Relaxed structures from a DFT study of P on N's site at the threading mixed (a+c) dislocation in AlN (P63mc)

They can include metastable forms and reference structures, such as a clean host or a free molecule. Learned potentials proposed many of the starting structures, and made any amorphous part.

The defect in the dipole's cell (Al336N335P, charge +2), relaxed in r2SCAN:
672
Lattice="18.421 -18.8895 1.8583 18.7425 18.8895 -2.6399 0 0 9.9566" pbc="T T T"
N 13.59 11.74 -1.679
N 22.896 11.661 -1.536
Al 27.478 7.246 -1.418
N 16.723 11.742 -1.426
N 19.839 11.699 -1.398
Al 25.934 9.864 -1.272
N 21.575 14.38 -1.25
N 18.511 14.421 -1.181
N 15.422 14.51 -1.183
Al 26.059 4.591 -1.054
Al 24.429 7.217 -1.085
Al 13.516 9.889 -1.149
Al 15.117 7.182 -0.998
Al 22.876 9.877 -0.994
Al 24.465 12.528 -1.012
Al 23.028 4.528 -0.852
Al 18.262 7.207 -0.88
Al 21.366 7.204 -0.91
Al 16.666 9.905 -0.918
Al 19.794 9.892 -0.875
N 20.411 17.102 -0.922
N 17.342 17.162 -0.852
Al 27.897 2.044 -0.764
Al 16.833 4.507 -0.804
Al 19.954 4.518 -0.777
Al 15.186 12.642 -0.841
Al 21.419 12.573 -0.798
Al 24.834 1.87 -0.692
Al 18.326 12.597 -0.744
Al 34.528 1.014 -0.554
Al 31.432 1.247 -0.581
Al 18.674 1.818 -0.592
Al 21.758 1.825 -0.621
Al 29.576 -0.463 -0.49
Al 17.053 15.343 -0.472
Al 20.111 15.29 -0.523
Al 26.603 -0.748 -0.423
N 31.855 4.671 -0.317
Al 18.947 18.023 -0.198
Al 28.484 -3.284 -0.116
Al 9.445 0.453 -0.067
Al 33.409 3.719 -0.068
N 7.096 4.415 -0.012
Al 6.561 0.783 0.07
Al 3.511 0.874 0.095
Al 13.174 -3.682 0.226
N 28.956 4.666 0.313
N 8.832 7.096 0.287
Al 5.433 3.54 0.4
N 10.404 9.9 0.419
N 10.371 4.268 0.47
N 27.424 7.264 0.46
Al 30.42 -6.258 0.551
N 8.717 -4.662 0.631
Al 8.621 3.428 0.604
N 11.964 7.11 0.644
N 25.89 9.891 0.612
Al 11.762 -6.368 0.701
Al 30.525 3.933 0.724
Al 7.189 6.202 0.694
N 7.17 -7.27 0.791
N 26.044 4.566 0.826
N 24.407 7.218 0.801
N 13.529 9.921 0.765
Al 29.001 6.427 0.874
N 15.129 7.183 0.914
N 22.846 9.895 0.897
N 24.409 12.569 0.875
Al 10.251 -9.014 0.969
Al 10.272 -3.868 0.993
N 13.677 4.407 0.957
N 23.039 4.512 1.04
Al 10.358 6.112 1.032
N 18.268 7.208 1.023
N 21.361 7.204 0.985
Al 27.464 9.021 1.034
N 16.666 9.923 0.991
N 19.779 9.907 1.024
N 32.743 -1.5 1.103
N 27.954 1.962 1.119
N 16.854 4.491 1.104
N 19.971 4.507 1.123
N 21.374 12.603 1.098
N 15.176 12.67 1.057
Al 8.743 -6.409 1.2
N 5.826 -4.571 1.177
N 24.874 1.829 1.208
Al 11.934 8.949 1.184
N 18.294 12.623 1.158
N 34.542 1.058 1.35
N 31.472 1.355 1.309
N 12.502 1.609 1.324
N 15.605 1.761 1.304
N 18.699 1.801 1.309
N 21.788 1.805 1.28
Al 25.973 6.356 1.301
Al 32.485 -3.292 1.383
N 29.581 -0.516 1.377
Al 27.605 3.754 1.382
Al 13.557 6.245 1.414
Al 24.406 8.992 1.371
Al 13.568 11.729 1.361
N 20.03 15.326 1.376
N 16.931 15.356 1.426
N 7.798 -1.965 1.506
N 20.513 -0.905 1.507
N 23.593 -0.893 1.481
N 26.661 -0.828 1.468
Al 12.161 3.433 1.536
Al 22.924 6.31 1.54
Al 15.09 8.996 1.472
N 4.737 -1.831 1.628
N 11.32 -1.331 1.629
N 14.349 -0.996 1.625
N 17.432 -0.918 1.552
Al 24.606 3.641 1.629
Al 16.719 6.303 1.599
Al 19.84 6.309 1.634
Al 18.231 9.004 1.599
Al 21.336 8.989 1.563
Al 16.72 11.709 1.649
Al 22.916 11.655 1.554
N 22.325 -14.384 1.724
N 19.209 -14.334 1.749
Al 7.389 -3.746 1.734
N 19.23 -3.612 1.731
N 22.325 -3.613 1.695
N 25.451 -3.583 1.731
Al 15.321 3.576 1.71
Al 21.544 3.614 1.741
Al 19.844 11.682 1.682
N 18.871 18.056 1.698
N 16.166 -3.634 1.849
N 28.676 -3.49 1.815
Al 34.345 -0.745 1.76
N 9.416 0.487 1.794
Al 18.449 3.61 1.767
N 33.382 3.793 1.801
Al 15.313 14.439 1.845
Al 21.562 14.357 1.836
N 16.15 -14.269 1.908
N 20.929 -11.683 1.872
N 24.077 -11.734 1.922
N 19.423 -8.991 1.947
N 22.543 -9.018 1.915
N 17.834 -6.309 1.945
N 20.93 -6.315 1.85
N 24.055 -6.318 1.87
Al 31.33 -0.488 1.862
Al 23.367 0.927 1.913
Al 26.481 1.016 1.863
Al 29.62 1.458 1.95
Al 18.482 14.385 1.899
Al 18.864 -17.967 2.004
N 17.83 -11.644 1.975
N 25.688 -9.027 2.026
N 27.209 -6.272 2.022
Al 4.411 -3.639 2.004
N 6.568 0.823 1.959
Al 14.126 0.831 2.002
N 3.525 0.901 1.992
Al 17.193 0.896 1.977
Al 20.276 0.909 1.955
N 16.335 -8.981 2.122
N 13.147 -3.758 2.091
Al 22.083 -1.794 2.15
Al 25.173 -1.749 2.145
Al 28.298 -1.609 2.128
Al 33.065 2.015 2.092
Al 20.737 -15.289 2.238
N 14.76 -11.61 2.243
N 14.772 -6.341 2.173
Al 19.005 -1.801 2.187
Al 11.175 0.52 2.176
Al 17.32 17.127 2.22
Al 20.388 17.078 2.156
Al 17.669 -15.243 2.329
Al 20.793 -4.505 2.348
Al 23.899 -4.496 2.347
Al 15.94 -1.825 2.269
Al 9.492 -1.494 2.339
Al 6.356 -1.014 2.295
N 5.456 3.575 2.307
Al 22.47 -12.614 2.426
N 13.26 -8.971 2.439
Al 17.727 -4.506 2.435
Al 27.074 -4.422 2.412
Al 12.898 -1.969 2.388
Al 3.266 -0.918 2.372
Al 19.371 -12.573 2.459
Al 20.974 -9.9 2.501
Al 24.093 -9.932 2.536
Al 19.393 -7.198 2.507
Al 22.49 -7.211 2.464
N 30.42 -6.151 2.476
N 8.644 3.442 2.498
N 30.397 3.701 2.487
Al 16.314 -12.528 2.648
Al 17.893 -9.875 2.613
Al 25.622 -7.201 2.55
N 11.71 -6.339 2.579
Al 14.711 -4.552 2.642
N 7.216 6.221 2.603
N 11.718 -11.593 2.657
Al 27.23 -9.964 2.721
Al 16.336 -7.202 2.68
Al 8.201 1.595 2.658
Al 5.124 1.747 2.676
Al 2.051 1.811 2.699
N 10.199 -8.99 2.85
Al 28.759 -7.159 2.798
N 10.141 -3.651 2.764
Al 31.952 4.611 2.806
N 28.949 6.376 2.752
Al 14.832 -9.851 2.872
N 27.418 8.991 2.917
Al 13.287 -12.474 3.028
Al 13.29 -7.204 3.001
N 10.412 6.12 2.955
N 8.685 -6.355 3.079
Al 11.7 -4.55 3.095
Al 30.465 -4.35 3.131
Al 7.099 4.371 3.052
N 11.965 8.95 3.103
N 32.189 -3.457 3.204
N 27.517 3.671 3.249
N 25.924 6.319 3.186
Al 11.783 -9.845 3.257
N 13.583 6.238 3.324
Al 8.794 7.067 3.349
N 24.368 8.974 3.259
N 13.569 11.745 3.269
Al 10.259 -7.241 3.444
N 12.137 3.448 3.427
Al 29.065 4.641 3.423
N 22.885 6.286 3.433
N 15.102 9.006 3.383
N 22.894 11.661 3.443
N 24.546 3.599 3.519
N 16.713 6.297 3.503
N 19.815 6.296 3.534
N 18.222 9.012 3.501
N 21.313 8.986 3.458
Al 10.341 9.847 3.491
N 7.282 -3.658 3.599
N 34.242 -0.769 3.647
N 15.298 3.56 3.616
N 21.499 3.583 3.639
Al 10.405 4.281 3.552
Al 27.475 7.251 3.56
N 16.711 11.745 3.558
N 19.835 11.699 3.581
N 31.309 -0.567 3.738
N 18.416 3.588 3.67
Al 11.941 7.101 3.704
Al 25.932 9.865 3.706
N 21.571 14.379 3.728
Al 8.837 -4.619 3.751
N 23.323 0.888 3.814
N 26.435 0.969 3.763
N 29.564 1.329 3.837
Al 13.504 9.894 3.832
N 18.5 14.413 3.799
N 15.336 14.506 3.778
N 18.875 -17.942 3.905
Al 7.219 -7.25 3.889
N 4.329 -3.592 3.895
N 14.098 0.798 3.896
N 17.158 0.864 3.876
N 20.235 0.876 3.856
Al 26.058 4.59 3.923
Al 24.428 7.217 3.893
N 22.045 -1.828 4.05
N 25.135 -1.789 4.044
N 28.23 -1.672 4.023
N 33.038 2.046 3.972
Al 13.651 4.443 4.018
Al 15.114 7.183 3.981
Al 22.875 9.877 3.984
Al 24.464 12.528 3.966
N 20.751 -15.264 4.14
N 18.964 -1.835 4.085
Al 32.651 -1.669 4.149
N 11.153 0.552 4.05
Al 23.028 4.527 4.126
Al 18.261 7.208 4.098
Al 21.365 7.204 4.068
Al 16.662 9.905 4.06
Al 19.793 9.892 4.104
Al 15.156 12.632 4.121
N 20.405 17.101 4.056
N 17.33 17.152 4.122
N 17.672 -15.214 4.224
N 20.757 -4.53 4.246
N 23.862 -4.523 4.249
N 15.899 -1.864 4.165
N 9.43 -1.381 4.24
N 6.29 -0.957 4.197
Al 27.904 2.041 4.215
Al 16.833 4.508 4.175
Al 19.953 4.518 4.201
Al 18.32 12.592 4.236
Al 21.417 12.572 4.181
N 22.481 -12.592 4.328
Al 5.841 -4.593 4.276
N 17.682 -4.536 4.328
N 26.998 -4.458 4.324
N 12.877 -2.024 4.266
N 3.196 -0.872 4.271
Al 24.837 1.866 4.284
N 19.368 -12.556 4.355
N 20.968 -9.894 4.401
N 24.104 -9.927 4.443
N 19.367 -7.209 4.403
N 22.479 -7.221 4.368
Al 34.514 0.999 4.416
Al 31.429 1.225 4.392
Al 12.502 1.673 4.395
Al 15.586 1.789 4.379
Al 18.674 1.819 4.386
Al 21.758 1.825 4.357
N 16.294 -12.508 4.534
N 17.87 -9.871 4.505
N 25.628 -7.214 4.464
N 14.648 -4.588 4.525
Al 26.61 -0.77 4.537
Al 29.566 -0.484 4.491
N 8.147 1.664 4.549
Al 17.042 15.337 4.485
Al 20.106 15.289 4.454
Al 17.407 -17.015 4.636
N 27.251 -9.978 4.637
N 16.292 -7.217 4.569
Al 7.746 -2.04 4.607
Al 17.411 -0.894 4.63
Al 20.483 -0.885 4.585
Al 23.554 -0.865 4.559
N 1.995 1.849 4.596
N 5.077 1.795 4.575
N 28.761 -7.22 4.7
Al 4.709 -1.863 4.708
Al 11.291 -1.212 4.726
Al 14.334 -0.954 4.702
N 31.879 4.692 4.667
Al 19.252 -14.361 4.833
Al 22.349 -14.413 4.798
N 14.791 -9.861 4.757
Al 19.207 -3.594 4.81
Al 22.279 -3.593 4.769
Al 25.361 -3.555 4.786
Al 18.94 18.02 4.779
N 13.238 -12.503 4.907
N 13.231 -7.233 4.884
Al 20.912 -6.303 4.928
Al 24.016 -6.306 4.944
Al 16.161 -3.608 4.935
Al 28.39 -3.377 4.89
Al 9.444 0.453 4.912
Al 33.413 3.714 4.911
Al 16.213 -14.298 5
Al 24.068 -11.751 4.992
Al 20.943 -11.695 4.951
Al 19.431 -8.987 5.029
Al 22.53 -9.018 4.989
Al 17.836 -6.295 5.029
N 11.613 -4.631 4.962
N 30.079 -4.45 5.004
Al 6.561 0.783 5.048
N 7.096 4.415 4.967
Al 17.866 -11.653 5.062
N 11.734 -9.872 5.137
Al 25.655 -9.038 5.091
Al 27.143 -6.259 5.079
Al 3.509 0.874 5.073
Al 16.361 -8.976 5.211
Al 13.173 -3.682 5.204
Al 14.815 -11.625 5.335
N 10.199 -7.274 5.323
Al 14.792 -6.319 5.268
N 28.948 4.686 5.283
N 8.83 7.096 5.268
Al 30.312 -6.377 5.37
Al 5.433 3.54 5.379
N 10.371 4.269 5.449
N 27.422 7.271 5.44
N 10.387 9.903 5.41
Al 13.305 -8.978 5.534
N 8.716 -4.661 5.61
Al 8.622 3.429 5.582
N 11.963 7.115 5.622
N 25.888 9.894 5.59
Al 11.762 -6.367 5.679
Al 30.526 3.974 5.667
Al 7.189 6.202 5.674
N 13.513 9.957 5.746
Al 11.779 -11.613 5.755
N 7.169 -7.269 5.769
N 26.041 4.572 5.803
N 24.404 7.22 5.779
Al 10.25 -9.012 5.947
N 13.676 4.41 5.935
Al 29 6.44 5.854
N 15.123 7.192 5.892
N 22.845 9.896 5.876
N 24.407 12.569 5.853
Al 10.271 -3.867 5.971
N 23.036 4.516 6.018
Al 10.358 6.114 6.011
N 18.266 7.209 6.001
N 21.359 7.206 5.963
Al 27.463 9.026 6.013
N 16.662 9.924 5.965
N 19.776 9.908 6.003
N 15.153 12.683 6.033
N 32.671 -1.6 6.087
N 27.964 1.976 6.098
N 16.852 4.494 6.082
N 19.969 4.508 6.101
N 18.285 12.624 6.138
N 21.371 12.603 6.076
Al 8.742 -6.408 6.178
N 5.825 -4.571 6.155
N 24.866 1.841 6.183
Al 11.931 8.956 6.161
N 34.531 1.038 6.317
N 31.482 1.326 6.284
N 12.502 1.61 6.302
N 15.604 1.762 6.282
N 18.697 1.802 6.287
N 21.783 1.808 6.257
Al 25.971 6.361 6.279
Al 24.405 8.994 6.349
N 26.616 -0.792 6.425
N 29.559 -0.538 6.352
Al 27.606 3.767 6.356
Al 13.555 6.248 6.392
Al 15.081 9.009 6.448
Al 13.512 11.78 6.35
N 20.033 15.327 6.351
N 16.935 15.362 6.382
N 17.344 -16.99 6.53
Al 32.526 -3.343 6.51
N 7.797 -1.965 6.484
N 17.429 -0.917 6.53
N 20.506 -0.903 6.485
N 23.574 -0.885 6.457
Al 12.16 3.434 6.514
Al 22.922 6.313 6.518
Al 21.334 8.991 6.541
Al 22.914 11.656 6.533
N 4.735 -1.831 6.607
N 11.319 -1.331 6.607
N 14.348 -0.995 6.603
Al 24.603 3.649 6.607
Al 16.716 6.307 6.576
Al 19.838 6.31 6.613
Al 18.228 9.004 6.577
Al 16.709 11.703 6.623
N 22.325 -14.384 6.702
N 19.209 -14.335 6.728
Al 7.388 -3.745 6.713
N 19.223 -3.612 6.709
N 22.301 -3.609 6.673
N 25.378 -3.571 6.696
Al 34.322 -0.765 6.711
Al 15.32 3.578 6.689
Al 18.447 3.612 6.745
Al 21.542 3.616 6.719
Al 19.84 11.682 6.661
N 18.877 18.057 6.675
N 20.927 -6.315 6.83
N 16.163 -3.634 6.827
N 28.358 -3.371 6.79
Al 31.297 -0.497 6.839
N 9.415 0.488 6.773
Al 26.472 1.041 6.832
N 33.384 3.777 6.78
Al 21.563 14.357 6.814
N 16.152 -14.27 6.886
N 20.929 -11.684 6.851
N 24.077 -11.734 6.901
N 19.423 -8.991 6.926
N 22.542 -9.018 6.893
N 17.833 -6.308 6.924
N 24.046 -6.315 6.852
Al 29.822 -4.434 6.902
N 6.568 0.824 6.937
Al 20.273 0.91 6.933
Al 23.362 0.934 6.89
Al 29.656 1.551 6.948
Al 15.398 14.401 6.895
Al 18.491 14.388 6.876
Al 18.86 -17.969 6.983
N 17.831 -11.644 6.954
N 25.687 -9.025 7.003
N 27.193 -6.238 7
Al 4.409 -3.639 6.982
Al 14.126 0.832 6.98
N 3.524 0.901 6.97
Al 17.192 0.897 6.956
N 16.336 -8.979 7.1
N 13.146 -3.758 7.07
Al 22.071 -1.791 7.128
Al 25.146 -1.734 7.117
Al 28.211 -1.522 7.117
Al 33.068 1.998 7.067
Al 20.392 17.078 7.135
Al 20.737 -15.289 7.217
N 14.765 -11.603 7.22
N 14.771 -6.341 7.151
Al 15.939 -1.825 7.248
Al 19 -1.8 7.166
Al 11.175 0.521 7.154
Al 17.329 17.136 7.202
Al 17.669 -15.246 7.307
N 30.32 -6.183 7.291
Al 20.781 -4.505 7.327
Al 23.861 -4.492 7.328
Al 9.491 -1.493 7.317
Al 6.355 -1.013 7.273
Al 3.263 -0.918 7.35
N 5.457 3.578 7.286
Al 19.371 -12.574 7.438
Al 22.47 -12.614 7.405
N 13.262 -8.969 7.418
Al 22.486 -7.213 7.444
Al 17.723 -4.506 7.414
Al 26.919 -4.405 7.437
Al 12.897 -1.969 7.366
N 30.39 3.666 7.424
Al 20.974 -9.901 7.48
Al 24.092 -9.931 7.515
Al 19.392 -7.199 7.486
Al 25.616 -7.201 7.528
N 8.645 3.444 7.477
Al 16.315 -12.529 7.626
N 11.721 -11.589 7.636
Al 17.893 -9.875 7.591
N 11.71 -6.338 7.557
Al 14.71 -4.551 7.62
Al 8.201 1.596 7.637
N 7.221 6.228 7.583
Al 27.224 -9.965 7.708
Al 16.336 -7.201 7.659
N 10.141 -3.651 7.743
Al 5.123 1.748 7.655
Al 2.049 1.81 7.676
N 28.954 6.364 7.733
N 10.199 -8.989 7.828
Al 28.748 -7.158 7.794
Al 31.947 4.588 7.776
Al 14.835 -9.847 7.85
N 10.415 6.123 7.932
N 27.42 8.988 7.895
Al 13.296 -12.461 8.009
Al 13.29 -7.203 7.979
Al 7.101 4.375 8.03
N 8.684 -6.354 8.057
Al 11.699 -4.549 8.074
N 11.977 8.952 8.077
Al 11.783 -9.841 8.235
N 27.518 3.675 8.225
N 25.925 6.319 8.164
N 24.369 8.973 8.237
N 13.584 6.239 8.303
Al 8.802 7.078 8.329
Al 10.259 -7.24 8.423
N 32.19 -3.467 8.372
N 12.137 3.449 8.404
Al 29.075 4.628 8.408
N 22.886 6.287 8.412
N 15.11 9.002 8.357
N 21.314 8.986 8.436
N 24.546 3.603 8.498
Al 10.406 4.284 8.53
N 16.715 6.295 8.481
N 19.815 6.296 8.512
N 18.225 9.011 8.48
Al 10.375 9.882 8.469
N 7.282 -3.657 8.578
N 34.269 -0.746 8.598
N 15.298 3.56 8.595
N 18.416 3.588 8.648
N 21.499 3.584 8.617
Al 8.837 -4.619 8.729
N 31.312 -0.54 8.707
N 26.428 0.982 8.737
Al 11.943 7.105 8.683
N 20.235 0.876 8.834
N 23.323 0.89 8.793
N 29.574 1.359 8.828
N 18.872 -17.946 8.883
Al 7.218 -7.248 8.868
N 4.33 -3.591 8.872
N 14.099 0.798 8.875
N 17.158 0.864 8.855
N 22.048 -1.827 9.029
N 25.141 -1.78 9.022
N 28.205 -1.59 9.002
N 11.154 0.553 9.028
N 33.046 2.047 8.951
Al 13.651 4.443 8.997
N 20.751 -15.265 9.119
N 15.899 -1.864 9.143
N 18.966 -1.835 9.064
N 17.669 -15.22 9.202
N 20.765 -4.529 9.227
N 23.887 -4.514 9.235
N 12.877 -2.024 9.245
Al 32.695 -1.543 9.186
N 9.431 -1.381 9.218
N 6.291 -0.956 9.175
N 3.199 -0.872 9.249
N 19.368 -12.557 9.334
N 22.484 -12.59 9.307
N 22.49 -7.217 9.347
Al 5.841 -4.593 9.255
N 17.685 -4.536 9.307
N 27.058 -4.416 9.339
N 20.971 -9.892 9.379
N 24.113 -9.919 9.422
N 19.371 -7.209 9.381
N 25.661 -7.196 9.441
Al 12.502 1.673 9.373
Al 15.587 1.789 9.357
N 16.293 -12.512 9.512
N 17.871 -9.872 9.483
N 16.292 -7.219 9.548
N 14.649 -4.589 9.503
Al 23.556 -0.864 9.539
N 8.148 1.664 9.527
Al 17.4 -17.023 9.609
N 27.269 -9.954 9.622
P 30.869 -3.918 9.634
Al 7.746 -2.04 9.585
Al 17.412 -0.895 9.609
Al 20.485 -0.885 9.564
N 5.078 1.795 9.553
N 1.998 1.85 9.574
N 14.79 -9.867 9.737
N 28.856 -7.125 9.718
Al 4.711 -1.862 9.686
Al 11.291 -1.212 9.704
Al 14.335 -0.954 9.68
Al 19.25 -14.363 9.81
Al 22.349 -14.411 9.777
Al 19.211 -3.595 9.79
Al 22.29 -3.592 9.751
Al 25.386 -3.537 9.791
N 13.236 -12.518 9.888
Al 20.943 -11.694 9.929
N 13.232 -7.235 9.863
Al 20.918 -6.303 9.907
Al 24.032 -6.302 9.923
N 11.614 -4.631 9.941
Al 16.163 -3.608 9.913
Al 16.211 -14.303 9.978
Al 17.865 -11.655 10.04
Al 24.071 -11.746 9.971
Al 19.432 -8.988 10.008
Al 22.535 -9.015 9.968
Al 17.837 -6.296 10.007
N 11.735 -9.876 10.116
Al 25.666 -9.026 10.074
Al 27.184 -6.235 10.077
Al 16.361 -8.978 10.19
Al 14.792 -6.32 10.246
Al 14.813 -11.632 10.316
N 10.2 -7.276 10.301
Al 13.305 -8.981 10.513
Al 11.78 -11.618 10.735
N 17.351 -16.986 11.505
